Simulation summary

Task: estimate the r2SCAN on HSE06 geometries result for the complex formed by a F dopant on an O site and an Y dopant on a Ge site in α-quartz GeO2 (P3121) (charge +1, spin 1/2, about C1 symmetry, nucleus: Ge with 4 O at 1.73 to 1.74 Å, 3.6 Å from the atom with the most spin).
Answer: nuclear quadrupole coupling constant CQ of ⁷³Ge -10.2 MHz and atomic spin population (Voronoi partitioning) -0.001 electrons